Relaxed structures from a DFT study of Ni on Al's site in Al2SbAs (P-4m2)

They can include metastable forms and reference structures, such as a clean host or a free molecule. Learned potentials proposed many of the starting structures, and made any amorphous part.

A periodic cell (Al23As12NiSb12, charge +2, net moment 3 μB), relaxed in DD-RSH-CAM with forces of up to 0.12 eV/Å left:
48
Lattice="-4.1789 -8.3578 -5.9181 4.1789 -8.3578 5.9181 -8.3578 4.1789 5.9181" pbc="T T T"
Ni -4.199 -6.271 -4.089
As -6.396 -6.267 -2.966
Al -2.089 -12.561 -1.627
Al -6.311 -8.337 -1.624
Al -2.062 -8.346 -1.615
Al -6.318 -4.203 -1.619
Al -2.069 -4.201 -1.604
Sb -4.189 -8.352 -0.055
Sb -4.198 -4.19 -0.051
Sb -0.005 -16.613 -0.004
Sb -8.379 -4.177 -0.002
Al -0.011 -10.518 1.625
Al -4.183 -10.438 1.574
Al -8.347 -6.273 1.604
Al -4.168 -6.272 1.577
Al 0.016 -6.271 1.588
Al -8.31 -2.091 1.606
Al -4.163 -2.107 1.579
Al 0.024 -2.029 1.623
As -6.259 -10.459 2.931
As -2.115 -10.465 2.944
As -6.245 -6.282 2.941
As -2.078 -6.27 2.926
As -2.081 -2.074 2.943
As 2.077 -10.467 2.966
As -10.42 -6.266 2.972
As -10.342 -2.09 2.969
As -6.224 -2.098 2.957
Al -6.278 -12.534 4.303
Al -6.262 -8.377 4.286
Al -2.09 -8.36 4.272
Al 2.08 -8.361 4.301
Al -6.259 -4.197 4.292
Al -2.084 -4.176 4.271
Al -6.27 -0.006 4.306
Sb -8.341 -8.461 5.906
Sb -4.164 -8.366 5.891
Sb -0.015 -8.358 5.9
Sb -8.335 -4.228 5.917
Sb -4.161 -4.188 5.891
Sb -0.002 -4.188 5.895
Sb -8.348 0.04 5.92
Sb -4.193 -0.011 5.915
Al -4.214 -6.279 7.515
Al -0.083 -6.271 7.522
Al -4.176 -2.103 7.522
As -2.145 -6.271 8.877
As -6.269 -2.107 8.861

A periodic cell (Al23As12NiSb12, charge -1, net moment 2 μB), relaxed in DD-RSH-CAM with forces of up to 0.15 eV/Å left:
48
Lattice="-4.1789 -8.3578 -5.9181 4.1789 -8.3578 5.9181 -8.3578 4.1789 5.9181" pbc="T T T"
As -6.365 -6.27 -2.975
Al -2.057 -12.521 -1.58
Al -6.297 -8.335 -1.618
Al -2.054 -8.333 -1.604
Al -6.305 -4.204 -1.62
Al -2.058 -4.204 -1.606
Sb -0.003 -16.638 0.024
Sb -0.001 -12.611 0.017
Sb -8.356 -8.366 0.018
Sb -4.181 -8.352 -0.035
Sb 0.014 -8.371 0.023
Sb -8.363 -4.163 0.005
Sb -4.183 -4.184 -0.043
Sb 0.011 -4.169 0.022
Al -0.004 -10.499 1.556
Al -4.196 -10.439 1.571
Al -8.359 -6.257 1.592
Al -4.182 -6.264 1.559
Al 0.015 -6.268 1.597
Al -8.315 -2.084 1.601
Al -4.154 -2.096 1.557
Al 0.019 -2.04 1.555
Ni 0 -14.623 1.74
As -2.101 -10.456 2.938
As -2.094 -6.267 2.943
As -2.076 -2.082 2.939
As -6.27 -10.45 2.967
As 2.07 -10.461 2.96
As -10.444 -6.257 2.962
As -6.256 -6.267 2.952
As 2.09 -6.274 2.986
As -10.357 -2.089 2.961
As -6.221 -2.09 2.951
Al -6.304 -12.544 4.346
Al -6.3 -8.352 4.337
Al -2.098 -8.366 4.301
Al 2.122 -8.379 4.342
Al -6.263 -4.178 4.319
Al -2.088 -4.169 4.304
Al -6.264 -0.002 4.325
Sb -4.179 -8.362 5.907
Sb -0.006 -8.356 5.897
Sb -4.17 -4.182 5.92
Sb -0.003 -4.18 5.907
Al -4.206 -6.278 7.511
Al -0.055 -6.272 7.502
Al -4.188 -2.095 7.526
As -2.122 -6.271 8.878

A periodic cell (Al23As12NiSb12, charge -2, net moment 1 μB), relaxed in DD-RSH-CAM:
48
Lattice="-4.1789 -8.3578 -5.9181 4.1789 -8.3578 5.9181 -8.3578 4.1789 5.9181" pbc="T T T"
As -2.109 -10.418 -2.961
As -6.304 -6.273 -2.985
Al -2.038 -12.505 -1.588
Al -6.299 -8.303 -1.614
Al -2.067 -8.303 -1.616
Al -6.316 -4.234 -1.617
Al -2.067 -4.238 -1.622
Sb -0.02 -16.591 0.041
Sb -0.009 -12.661 0.019
Sb -8.365 -8.361 0.026
Sb -4.183 -8.351 -0.021
Sb 0 -8.377 0.025
Sb -8.381 -4.154 0.005
Sb -4.185 -4.178 -0.037
Sb -0.006 -4.166 0.027
Al -0.009 -10.531 1.527
Al 0.002 -2.011 1.531
Al -4.195 -10.443 1.579
Al -4.183 -6.256 1.565
Al 0.013 -6.271 1.596
Al -8.377 -6.244 1.595
Al -8.373 -2.084 1.63
Al -4.161 -2.093 1.57
Ni -0.009 -14.605 1.749
As -2.095 -10.468 2.944
As 2.06 -10.482 2.948
As -6.262 -6.254 2.949
As -10.437 -2.094 2.935
As -6.241 -2.086 2.949
As -6.276 -10.456 2.969
As -2.094 -6.269 2.957
As 2.081 -6.28 2.989
As -2.079 -2.072 2.954
Al -2.096 -8.378 4.315
Al 2.138 -8.404 4.338
Al -6.332 -8.342 4.334
Al -6.273 -4.17 4.325
Al -2.079 -4.164 4.319
Al -6.276 -0.001 4.333
Al -6.34 -12.56 4.355
Sb -4.196 -8.373 5.901
Sb 0.005 -8.352 5.903
Sb -4.174 -4.182 5.924
Sb 0.013 -4.188 5.914
Al -4.208 -6.292 7.508
Al -0.009 -6.275 7.537
Al -4.197 -2.092 7.533
As -2.117 -6.279 8.871

A periodic cell (Al23As12NiSb12, charge +3), relaxed in DD-RSH-CAM:
48
Lattice="-4.1789 -8.3578 -5.9181 4.1789 -8.3578 5.9181 -8.3578 4.1789 5.9181" pbc="T T T"
Ni -4.186 -6.27 -3.918
As -6.411 -6.25 -3.054
Al -6.306 -8.315 -1.669
Al -6.31 -4.19 -1.679
Al -2.095 -12.584 -1.58
Al -2.072 -8.323 -1.629
Al -2.097 -4.206 -1.634
Sb -4.198 -8.337 -0.063
Sb -8.354 -8.351 0.005
Sb -8.355 -4.195 0.024
Sb -4.216 -4.188 -0.046
Sb 0.009 -16.502 0.088
Sb 0.03 -12.73 0.093
Al -4.198 -10.412 1.537
Al -4.173 -2.1 1.542
Al -8.339 -6.287 1.605
Al -4.194 -6.27 1.556
Al 0.001 -6.249 1.62
Al -8.241 -2.089 1.567
Al -0.017 -10.505 1.678
Al 0.029 -2.025 1.703
As -6.265 -10.429 2.928
As -2.145 -10.432 2.946
As -2.103 -6.245 2.922
As -10.317 -2.095 2.891
As -2.1 -2.067 2.943
As 2.082 -10.444 3.007
As -10.394 -6.28 3.011
As -6.256 -6.294 2.972
As 2.087 -6.278 2.961
As -6.204 -2.094 2.98
Al -6.254 -12.472 4.311
Al -6.248 -8.393 4.312
Al -2.108 -8.327 4.254
Al 2.068 -8.332 4.343
Al -6.25 -4.2 4.29
Al -2.114 -4.162 4.269
Al -6.252 0.01 4.295
Sb -4.152 -8.34 5.943
Sb -0.049 -8.339 5.929
Sb -8.333 -4.227 5.929
Sb -4.168 -4.169 5.931
Sb -0.027 -4.166 5.908
Sb -8.361 0.065 5.902
Al -4.225 -6.249 7.518
Al -0.158 -6.24 7.489
Al -4.186 -2.082 7.506
As -2.177 -6.229 8.928

A periodic cell (Al23As12NiSb12, charge +3), relaxed in DD-RSH-CAM with forces of up to 0.15 eV/Å left:
48
Lattice="-4.1789 -8.3578 -5.9181 4.1789 -8.3578 5.9181 -8.3578 4.1789 5.9181" pbc="T T T"
Ni -4.165 -6.263 -4.13
As -6.359 -6.255 -2.979
As -2.076 -10.439 -2.929
Al -2.082 -12.553 -1.601
Al -6.31 -8.319 -1.634
Al -2.076 -8.345 -1.623
Al -6.311 -4.196 -1.628
Al -2.069 -4.174 -1.604
Sb -4.196 -4.168 -0.052
Sb 0.003 -16.614 0.009
Sb 0.002 -12.627 0.012
Sb 0.008 -8.385 0.026
Sb -4.191 -8.342 -0.042
Sb -8.376 -4.162 -0.023
Sb 0.004 -4.114 0.022
Al -0.022 -10.52 1.62
Al -4.199 -10.441 1.617
Al -8.364 -6.251 1.642
Al -4.18 -6.253 1.621
Al 0.001 -6.25 1.597
Al -8.289 -2.078 1.633
Al -4.148 -2.081 1.617
Al 0.022 -2.003 1.632
As -2.114 -10.457 2.947
As -6.282 -10.44 2.944
As -2.091 -6.259 2.936
As 2.067 -10.45 2.968
As -6.265 -6.268 2.952
As 2.064 -6.271 2.962
As -10.303 -2.075 2.993
As -6.209 -2.076 2.975
As -2.075 -2.062 2.961
Al -6.294 -12.52 4.312
Al -6.296 -8.362 4.311
Al -2.089 -8.356 4.28
Al 2.108 -8.354 4.313
Al -6.298 -4.181 4.29
Al -2.101 -4.168 4.276
Al -6.291 0.017 4.315
Sb -4.175 -8.354 5.869
Sb -0.006 -8.347 5.878
Sb -4.188 -4.177 5.891
Sb -0.018 -4.184 5.891
Sb -4.186 0.006 5.912
Al -4.221 -6.278 7.547
Al -0.069 -6.269 7.557
Al -4.206 -2.089 7.563
As -2.139 -6.256 8.885

A periodic cell (Al23As12NiSb12, charge -3), relaxed in DD-RSH-CAM:
48
Lattice="-4.1789 -8.3578 -5.9181 4.1789 -8.3578 5.9181 -8.3578 4.1789 5.9181" pbc="T T T"
As -2.192 -6.289 -3.054
As -2.117 -10.425 -2.952
As -6.174 -6.267 -3.047
Al -2.07 -4.289 -1.656
Al -1.979 -12.512 -1.569
Al -6.278 -8.273 -1.642
Al -2.064 -8.284 -1.65
Al -6.311 -4.266 -1.635
Sb -4.134 -12.566 0.004
Sb -8.342 -8.364 0.034
Sb -4.17 -8.364 -0.015
Sb -0.006 -8.378 0.028
Sb -8.382 -4.163 0.009
Sb -4.178 -4.183 -0.035
Sb -0.012 -4.195 0.023
Sb -0.014 -16.535 0.124
Sb -0.015 -12.755 0.123
Al -0.002 -10.553 1.516
Al 0.008 -2.019 1.514
Al -4.19 -10.459 1.597
Al -4.179 -6.262 1.578
Al 0.026 -6.284 1.612
Al -8.379 -6.247 1.612
Al -4.154 -2.099 1.584
Ni -0.006 -14.645 1.712
Al -8.413 -2.109 1.669
As -6.269 -10.466 2.999
As -2.082 -10.478 2.953
As 2.055 -10.505 2.961
As -6.259 -6.268 2.967
As -2.087 -6.278 2.976
As 2.092 -6.296 3.01
As -6.242 -2.098 2.962
As -2.063 -2.075 2.964
Al -2.088 -8.393 4.337
Al -6.271 -4.18 4.336
Al -2.064 -4.166 4.335
Al -6.268 -0.014 4.346
Al -6.375 -12.582 4.387
Al -6.38 -8.355 4.379
Al 2.193 -8.429 4.361
Sb -4.204 -8.398 5.915
Sb 0.034 -8.351 5.913
Sb -4.168 -4.191 5.944
Al -4.205 -6.313 7.53
Al 0.044 -6.287 7.585
Al -4.185 -2.092 7.559
As -2.105 -6.296 8.882

A periodic cell (Al23As12NiSb12, charge -3, net moment 2 μB), relaxed in DD-RSH-CAM with forces of up to 0.12 eV/Å left:
48
Lattice="-4.1789 -8.3578 -5.9181 4.1789 -8.3578 5.9181 -8.3578 4.1789 5.9181" pbc="T T T"
As -2.121 -10.433 -2.954
As -6.296 -6.278 -2.967
Al -2.022 -12.515 -1.586
Al -6.302 -8.316 -1.6
Al -2.051 -8.32 -1.603
Al -6.312 -4.236 -1.601
Al -2.052 -4.245 -1.608
Sb -0.006 -16.612 0.041
Sb -0.003 -12.67 0.03
Sb -4.152 -12.555 -0.008
Sb -8.364 -8.379 0.044
Sb -4.173 -8.368 -0.014
Sb 0.008 -8.384 0.038
Sb -8.385 -4.171 0.021
Sb -4.173 -4.184 -0.026
Sb 0.005 -4.182 0.035
Al 0.002 -10.54 1.532
Al -0.001 -2.03 1.537
Al -4.18 -10.459 1.596
Al -8.38 -6.262 1.618
Al -4.176 -6.27 1.581
Al 0.02 -6.281 1.613
Al -8.364 -2.098 1.645
Al -4.158 -2.1 1.586
Ni -0.007 -14.636 1.767
As -10.435 -2.104 2.949
As -6.257 -10.462 2.983
As -2.077 -10.477 2.953
As 2.062 -10.491 2.959
As -6.257 -6.273 2.951
As -2.087 -6.284 2.966
As 2.083 -6.292 3.002
As -6.235 -2.102 2.97
As -2.076 -2.084 2.966
Al -6.331 -12.573 4.349
Al -2.092 -8.39 4.321
Al 2.156 -8.418 4.34
Al -6.331 -8.35 4.336
Al -6.272 -4.192 4.325
Al -2.081 -4.177 4.322
Al -6.268 -0.011 4.334
Sb -4.197 -8.382 5.915
Sb 0.021 -8.365 5.902
Sb -4.177 -4.188 5.937
Al -4.202 -6.297 7.526
Al 0.001 -6.285 7.54
Al -4.186 -2.105 7.563
As -2.103 -6.289 8.877

A periodic cell (Al23As12NiSb12, charge +3, net moment 2 μB), relaxed in DD-RSH-CAM with forces of up to 0.14 eV/Å left:
48
Lattice="-4.1789 -8.3578 -5.9181 4.1789 -8.3578 5.9181 -8.3578 4.1789 5.9181" pbc="T T T"
Ni -4.199 -6.27 -4.083
As -6.389 -6.266 -2.977
Al -2.076 -12.564 -1.61
Al -6.313 -8.334 -1.638
Al -2.053 -8.348 -1.623
Al -6.32 -4.203 -1.634
Al -2.06 -4.191 -1.608
Sb -4.186 -8.34 -0.081
Sb -4.197 -4.189 -0.082
Sb -0.001 -16.619 0.013
Sb -8.372 -4.176 -0.016
Al -0.016 -10.503 1.628
Al -4.186 -10.426 1.607
Al -8.342 -6.268 1.638
Al -4.161 -6.265 1.608
Al 0.023 -6.263 1.587
Al -8.295 -2.089 1.628
Al -4.15 -2.108 1.603
Al 0.034 -2.032 1.628
As -2.113 -10.459 2.945
As -6.262 -10.448 2.95
As -2.066 -6.265 2.928
As -2.066 -2.072 2.947
As 2.066 -10.451 2.972
As -10.413 -6.273 2.983
As -6.242 -6.274 2.95
As -10.334 -2.085 2.958
As -6.215 -2.091 2.964
Al -6.29 -12.529 4.319
Al -6.277 -8.364 4.302
Al -2.091 -8.356 4.265
Al 2.093 -8.353 4.319
Al -6.271 -4.188 4.293
Al -2.084 -4.173 4.262
Al -6.283 -0.001 4.314
Sb -8.338 -8.452 5.931
Sb -4.162 -8.355 5.881
Sb -0.015 -8.353 5.883
Sb -8.337 -4.215 5.918
Sb -4.162 -4.181 5.887
Sb -0.003 -4.183 5.887
Sb -8.352 0.046 5.921
Sb -4.189 -0.008 5.904
Al -4.226 -6.274 7.553
Al -0.097 -6.269 7.556
Al -4.175 -2.097 7.564
As -2.156 -6.265 8.89
As -6.27 -2.1 8.871

A periodic cell (Al23As12NiSb12, charge -1), relaxed in DD-RSH-CAM with forces of up to 0.14 eV/Å left:
48
Lattice="-4.1789 -8.3578 -5.9181 4.1789 -8.3578 5.9181 -8.3578 4.1789 5.9181" pbc="T T T"
As -2.095 -10.432 -2.958
As -6.345 -6.279 -2.993
Al -2.049 -12.522 -1.579
Al -6.295 -8.33 -1.615
Al -2.077 -8.317 -1.623
Al -6.295 -4.215 -1.622
Al -2.068 -4.196 -1.612
Sb -0.002 -16.611 0.036
Sb 0.013 -12.66 0.026
Sb -8.358 -8.356 0.015
Sb -4.185 -8.35 -0.026
Sb -0.003 -8.378 0.003
Sb -8.355 -4.16 0.002
Sb -4.184 -4.183 -0.03
Sb 0.005 -4.17 0.022
Al -0.002 -10.514 1.553
Al -4.186 -10.443 1.575
Al -8.368 -6.25 1.592
Al -4.183 -6.265 1.572
Al 0.017 -6.278 1.596
Al -8.316 -2.081 1.599
Al -4.156 -2.094 1.571
Al 0.005 -2.038 1.556
Ni -0.003 -14.628 1.731
As -2.09 -10.464 2.94
As -2.089 -6.272 2.947
As -10.381 -2.074 2.927
As -6.269 -10.455 2.965
As 2.073 -10.448 2.956
As -6.265 -6.266 2.955
As 2.1 -6.272 2.981
As -6.227 -2.085 2.955
As -2.077 -2.084 2.951
Al -6.293 -8.357 4.334
Al -2.088 -8.372 4.303
Al -6.267 -4.176 4.319
Al -2.081 -4.174 4.308
Al -6.268 0.003 4.329
Al -6.302 -12.541 4.352
Al 2.119 -8.367 4.351
Sb -4.169 -8.362 5.903
Sb -0.01 -8.354 5.909
Sb -4.171 -4.185 5.914
Sb 0.003 -4.183 5.911
Al -4.202 -6.279 7.505
Al -0.053 -6.27 7.515
Al -4.18 -2.094 7.51
As -2.128 -6.267 8.884

A periodic cell (Al23As12NiSb12, charge +1), relaxed in DD-RSH-CAM:
48
Lattice="-4.1789 -8.3578 -5.9181 4.1789 -8.3578 5.9181 -8.3578 4.1789 5.9181" pbc="T T T"
Ni -4.176 -6.275 -3.933
As -6.392 -6.271 -3.059
Al -6.3 -4.218 -1.653
Al -2.105 -12.586 -1.562
Al -6.296 -8.338 -1.646
Al -2.058 -8.327 -1.617
Al -2.075 -4.201 -1.627
Sb -4.183 -8.336 -0.075
Sb -4.187 -4.217 -0.066
Sb 0.015 -16.515 0.04
Sb 0.011 -12.72 0.045
Sb -8.352 -8.353 -0.004
Sb -8.336 -4.182 0.007
Al -4.183 -10.424 1.529
Al -4.164 -2.116 1.526
Al -8.34 -6.279 1.591
Al -4.2 -6.281 1.555
Al -0.012 -6.265 1.619
Al -8.242 -2.083 1.569
Al -0.011 -10.508 1.671
Al 0.026 -2.03 1.687
As -2.132 -10.457 2.947
As -6.251 -10.437 2.921
As -2.113 -6.263 2.929
As -10.319 -2.098 2.885
As -2.101 -2.084 2.928
As 2.088 -10.436 2.995
As -10.404 -6.284 2.994
As -6.269 -6.293 2.973
As -6.202 -2.094 2.957
Al -6.241 -12.479 4.33
Al -6.245 -8.397 4.333
Al -2.097 -8.352 4.284
Al -6.242 -4.19 4.308
Al -2.109 -4.175 4.294
Al -6.246 0.005 4.309
Al 2.069 -8.322 4.357
Sb -0.039 -8.351 5.91
Sb -4.152 -8.349 5.915
Sb -8.337 -4.234 5.911
Sb -4.175 -4.187 5.921
Sb -0.038 -4.177 5.897
Sb -8.35 0.044 5.896
Al -4.212 -6.265 7.516
Al -0.129 -6.256 7.489
Al -4.178 -2.091 7.496
As -2.159 -6.236 8.912
As -6.272 -2.093 8.863

A periodic cell (Al23As12NiSb12, charge +1, net moment 2 μB), relaxed in DD-RSH-CAM with forces of up to 0.15 eV/Å left:
48
Lattice="-4.1789 -8.3578 -5.9181 4.1789 -8.3578 5.9181 -8.3578 4.1789 5.9181" pbc="T T T"
Ni -4.179 -6.261 -4.102
As -6.388 -6.264 -2.954
As -2.087 -10.417 -2.942
Al -2.095 -12.546 -1.627
Al -6.291 -8.321 -1.602
Al -2.057 -8.33 -1.581
Al -6.304 -4.206 -1.596
Al -2.066 -4.199 -1.575
Sb -4.178 -8.345 -0.03
Sb -8.382 -4.153 0.003
Sb -4.189 -4.178 -0.024
Sb 0.009 -4.121 0.021
Al 0.002 -10.546 1.628
Al -4.167 -10.447 1.559
Al -8.366 -6.254 1.624
Al -4.177 -6.264 1.58
Al -0.002 -6.274 1.585
Al -8.318 -2.074 1.647
Al -4.159 -2.088 1.587
Al 0.013 -1.988 1.621
As -6.251 -10.458 2.913
As -2.101 -10.477 2.949
As -6.259 -6.272 2.946
As -2.091 -6.271 2.938
As 2.089 -10.48 2.963
As -10.342 -2.079 2.999
As -6.225 -2.086 2.969
As -2.087 -2.059 2.956
Al -6.277 -12.53 4.301
Al -6.268 -8.378 4.289
Al -2.079 -8.368 4.291
Al 2.076 -8.367 4.301
Al -6.267 -4.188 4.316
Al -2.068 -4.17 4.288
Al -6.274 0.01 4.324
Sb -8.367 -12.428 5.884
Sb -8.359 -8.457 5.874
Sb -4.176 -8.376 5.879
Sb -0.006 -8.359 5.898
Sb -8.34 -4.244 5.933
Sb -4.162 -4.191 5.883
Sb 0.006 -4.187 5.89
Sb -4.187 0.005 5.923
Al -4.199 -6.283 7.515
Al -0.047 -6.27 7.504
Al -4.189 -2.105 7.525
As -2.121 -6.269 8.863
As -6.284 -2.106 8.854

A periodic cell (Al23As12NiSb12, net moment 3 μB), relaxed in DD-RSH-CAM:
48
Lattice="-4.1789 -8.3578 -5.9181 4.1789 -8.3578 5.9181 -8.3578 4.1789 5.9181" pbc="T T T"
As -2.089 -10.425 -2.959
As -6.283 -6.267 -2.953
Al -2.117 -12.53 -1.619
Al -6.285 -8.327 -1.592
Al -2.087 -8.332 -1.594
Al -6.292 -4.21 -1.588
Al -2.086 -4.204 -1.592
Sb -8.362 -8.36 0.017
Sb -4.181 -8.354 -0.009
Sb -8.366 -4.157 0.019
Sb -4.181 -4.176 -0.011
Ni -0.002 -14.618 1.62
Al -0.009 -10.479 1.639
Al -4.176 -10.445 1.574
Al -8.361 -6.259 1.584
Al -4.172 -6.262 1.572
Al -0.003 -6.271 1.609
Al -8.37 -2.085 1.627
Al -4.176 -2.092 1.583
Al -0.006 -2.055 1.63
As -6.261 -10.453 2.945
As -6.258 -6.26 2.939
As -2.104 -10.464 2.973
As -2.093 -6.27 2.963
As 2.087 -6.276 2.956
As -10.436 -2.088 2.972
As -6.257 -2.088 2.96
As -2.097 -2.075 2.972
Al -6.244 -12.549 4.299
Al -6.24 -8.353 4.29
Al -2.088 -8.363 4.327
Al 2.068 -8.374 4.305
Al -6.255 -4.181 4.314
Al -2.083 -4.175 4.324
Al -6.256 0.003 4.319
Sb -8.357 -8.328 5.841
Sb -4.177 -8.373 5.921
Sb 0.001 -8.354 5.922
Sb -8.349 -4.206 5.917
Sb -4.174 -4.182 5.919
Sb 0.001 -4.19 5.924
Sb -8.35 0.02 5.921
Al -4.184 -6.277 7.498
Al 0.013 -6.274 7.528
Al -4.181 -2.094 7.508
As -6.265 -6.294 8.875
As -2.093 -6.279 8.859
Sb -4.176 -4.19 11.772

A periodic cell (Al23As12NiSb12, net moment 1 μB), relaxed in DD-RSH-CAM:
48
Lattice="-4.1789 -8.3578 -5.9181 4.1789 -8.3578 5.9181 -8.3578 4.1789 5.9181" pbc="T T T"
Ni -4.177 -6.266 -4.141
As -6.368 -6.271 -2.963
Al -2.108 -12.543 -1.615
Al -6.302 -8.327 -1.594
Al -2.069 -8.332 -1.599
Al -6.302 -4.212 -1.597
Al -2.069 -4.2 -1.597
Sb -8.37 -8.361 0.024
Sb -4.179 -8.339 -0.028
Sb -8.366 -4.159 0.015
Sb -4.18 -4.191 -0.025
Al -0.009 -10.526 1.62
Al -4.173 -10.44 1.555
Al -8.357 -6.256 1.587
Al -4.179 -6.266 1.579
Al -0.011 -6.269 1.594
Al -8.308 -2.082 1.606
Al -4.158 -2.097 1.572
Al 0.007 -2.009 1.618
As -6.252 -10.451 2.931
As 2.074 -6.276 2.939
As -2.105 -10.471 2.958
As 2.086 -10.467 2.963
As -10.436 -6.25 2.966
As -6.264 -6.271 2.956
As -2.094 -6.266 2.957
As -10.346 -2.086 2.966
As -6.223 -2.089 2.961
As -2.085 -2.067 2.96
Al -6.258 -12.529 4.308
Al -6.254 -8.371 4.303
Al -2.083 -8.368 4.308
Al 2.071 -8.36 4.307
Al -6.256 -4.182 4.315
Al -2.083 -4.167 4.313
Al -6.258 0.004 4.319
Sb -8.362 -12.426 5.881
Sb -8.361 -8.462 5.875
Sb -4.167 -8.371 5.907
Sb -0.006 -8.355 5.915
Sb -8.346 -4.229 5.921
Sb -4.172 -4.182 5.916
Sb -0.004 -4.189 5.912
Sb -8.346 0.046 5.925
Al -4.199 -6.279 7.495
Al -0.051 -6.271 7.512
Al -4.183 -2.096 7.51
As -2.13 -6.268 8.874
